crystal & symmetry & case & functional & remark & result \\
\hline
SiH2Cl2 adsorbed on Co/Si-terminated CoSi(100) precovered with 13.7 Si per nm² & - & 1.17 nm² cell & optB88-vdW//rev-vdW-DF2 & the same calculation in rev-vdW-DF2 missed its lab check on clean surfaces & binding energy to the surface (negative if bound) -0.50 eV \\
3C-SiC & - & $\mathrm{B_{C}}$–$\mathrm{B_{C}}$ center, 3C polytype, charge +1, spin 1/2, about Cs symmetry, nucleus: B with 4 Si at 1.94 to 2.14 Å, part of the defect and with the most spin, mean of 2 alike & r²SCAN on HSE06 geometries & probably depends on the cell's size; in a test radical the isotropic part was over 25% off the all-electron value & a$_{iso}$(¹¹B) 16.9 MHz; A$_{dip}$(¹¹B) (A∥ = A$_{iso}$ + 2A_dip) 8.08 MHz \\
Al(111) with 8.2 H per nm² on its terrace & - & etch step *AlH2 + *H → AlH3(g) (the Al is an adatom, and takes H from the terrace), 1.10 nm² cell & rev-vdW-DF2//r²SCAN+rVV10 & not checked against measurements; includes a rearrangement of the surface & reaction energy with the products still adsorbed -0.36 eV; E$_{des}$(product) 0.86 eV \\
the reaction SiCl3F* → SiCl3* + F* on Ni/Si-terminated NiSi(010) (axes b < a < c) & - & - & r²SCAN+rVV10//rev-vdW-DF2 & the same calculation in rev-vdW-DF2 missed its lab check; only an estimate, as no saddle converged & activation energy (E$_{a}$) relative to the adsorbed reactant state 0.40 eV; apparent activation barrier, referenced to the gas-phase reactant -0.04 eV \\
cubic Y$_{2}$O$_{3}$ & Ia$\bar{3}$, No. 206 & $\mathrm{Ge_{Y}}$–$\mathrm{Ca_{Y}}$ center, charge +1, spin 1/2, on the Y site with 6 O at a mean 2.28 Å and the Y site with 6 O at a mean 2.28 Å, about C1 symmetry, nucleus: O with 2 Y at 2.23 to 2.29 Å and 1 Ca at 2.38 Å, with the most spin & HSE06 & - & net p-electron spin within the atom's projector augmented-wave sphere 0.681 electrons \\
bulk body-centred tetragonal (P42/mnm) ZnO & - & - & one-shot HSE06 on r²SCAN+rVV10 orbitals and geometries & not checked against measurements & E$_{rel}$ (ref. bulk WZ, P63mc) 50.7 meV per cation \\
quartz (SiO$_{2}$) & P3$_{2}$21, No. 154 & $\mathrm{Zr_{Si}}$–$\mathrm{Zr_{Si}}$ center, charge +1, spin 1/2, about C1 symmetry, nucleus: Zr with 4 O at 1.91 to 2.10 Å, part of the defect, 2.1 Å from the atom with the most spin & HSE06 & the sign means little, as η is near 1 & quadrupolar coupling constant of ⁹¹Zr -25.2 MHz; EFG asymmetry parameter η 0.97 \\
GaN (P63mc) with In on 2.78% of the Ga sites (1.2×10²¹ cm⁻³) & - & periodic array of neutral dopants, at the undoped r2SCAN lattice, no spin-orbit coupling & TASK on r²SCAN geometries & not checked against measurements & impurity scattering potential for electrons (rms matrix element times cell volume) at q = 0.61 Å⁻¹ and 1.21 eV from the conduction band edge 45 eV Å³ \\
sapphire (Al$_{2}$O$_{3}$) & - & $\mathrm{Mg_{Al}}$–$\mathrm{C_{Al}}$ center, charge +2, spin 1, about C1 symmetry, nucleus: O with 4 Al at 1.88 to 2.05 Å, 4.47 Å from the atom with the most spin & PBEsol on HSE06 geometries & - & a$_{iso}$(¹⁷O) -9.29 MHz; electron–nuclear dipolar coupling constant T for ¹⁷O (A∥ = A$_{iso}$ + 2T) -17.1 MHz; eQV_zz/h at the ¹⁷O nucleus -1.67 MHz; atomic spin population (Voronoi partitioning) 0.212 electrons \\
hydroxylated monoclinic HfO2(001), with 7.6 bridging OH per nm² & - & surface Hf atom (bonded to 6 O, and to N of the adsorbate; 1.1 Å below the adsorbate-free surface's top heavy atom; one of 2 alike) beside the adsorbed product of the step O-H* + Ta(NMe2)5 → O-Ta(NMe2)4* + HNMe2, coverage 0.95 per nm² & r²SCAN+rVV10 & the product may have lower forms & smallest bond length d(Hf–O) 2.06 Å; length of the longest hafnium–oxygen bond 2.25 Å; hafnium–nitrogen bond distance to the adsorbate 2.32 Å \\
calcium at the coincidence-lattice interface of copper (111) with the nitrogen-terminated (111) face of TiN & - & area per solute 0.66 nm², supercell with 4:3 surface cells, rotation angle 30°, in-plane strains in TiN of -2.4% and -2.4% & PBEsol & the same calculation in r2SCAN missed its lab check; an idealized interface, with no sites tried inside the TiN; may depend strongly on the coverage; the two sides sheared, so it depends on the coverage & Rice-Wang change in cleavage work per impurity atom (negative when embrittling), impurity left on the Cu side of the cleaved interface -0.48 eV \\
In-Zn-O in the amorphous phase (In:Zn at. ratio 1:5) & - & O atom (neighbours Zn at 1.89 Å (which has 3 O), Zn at 1.94 Å (4 O), Zn at 1.98 Å (4 O), Zn at 2.00 Å (4 O); 3.04 Å from the defect) at an O vacancy (charge +2; the missing O was bonded to 1 In and 3 Zn; nearest metals Zn at 2.4 Å, Zn at 2.5 Å, Zn at 2.7 Å, Zn at 3.1 Å and In at 3.1 Å), broadening of 1 eV, energy axis shifted so the ZnO peak matches experiment & LAK with a full core hole on r²SCAN geometries & such values missed their lab check; a learned potential made the glass; includes a lasting rearrangement of the glass & O K-edge onset energy (σ = 0.25 Mb) 531.79 eV; center of gravity of the O K-edge absorption from 528 to 548 eV 538.67 eV; energy position of peak 1 of 2 in the O K-edge X-ray absorption near-edge structure 533.6 eV; hν at the 2nd of 2 O K-edge absorption maxima 537.7 eV \\